[HSE06+D3(BJ)] SnS2 (R-3m, no. 166): theoretical bandgap = 2.28 eV; vs experiment: SnS2 (hexagonal, P-3m1): band gap = 2.3 eV
[HSE] GeSnSTe (R3m, no. 160), +1.8% [11-20]/[0001] shear strain: theoretical bandgap = 0.62 eV
[vdW-DF2] AuPtCa2 (Amm2, no. 38), ε_[100] = -1.2%, uniaxial: theoretical bandgap = 0.00 eV
[mTASK] AlZn3ScO6 (R3m, no. 160): theoretical bandgap = 3.65 eV